Mn₄NaKAs₄ in P4/mmm was studied in r2SCAN, where its cell volume per atom equals 21.4 A^3/atom. Within PBE0, TaTl₃Te₄ in I4̄3m is found to have a cell volume per atom of 37.2 A^3/atom.